Y2NpPuO8 (P-1); r2SCAN+U; mean Bader atomic volume of yttrium 11.8 Å^3; mean Bader atomic volume of neptunium 14.6 Å^3; mean Bader atomic volume of plutonium 14.3 Å^3; mean Bader atomic volume of oxygen 12.5 Å^3